Simulation summary

When the first intermediate in the aqueous cleavage of the Si-Ge bond of Si(OH)-Ge at a corner of a ten-atom cage cut from silicon and capped with H, as on a (111) face, with Si elsewhere (a cluster model of SiGe) by F⁻ (3 further explicit waters, etchant at 1 mol/L, associative path; at this point: adduct) is calculated with B3LYP-D4/C-PCM, the interatomic distance r(Si-Ge) for the bond to the departing group is 2.977 angstrom, the length of the new Si-F bond is 1.700 angstrom and the angle between the newly bound group and the leaving group at the reaction center is 177 degrees. When a gain peak (mostly the antisymmetric C-H stretch of CH3 bonded to C; the lower in wavenumber of 2 such) in the infrared difference spectrum (after less before, reacting groups only, field normal to the surface, 20 cm-1 line width) of the step SiH3(NiPr2) → SiH3* + NiPr2* on clean Ru(0001) (1.0 nm² cell) is calculated with r2SCAN+rVV10 (remark: not checked against measurements; the product may have lower forms), the increase in infrared intensity per cell (equivalent single line of the same height) is 6.5 km/mol.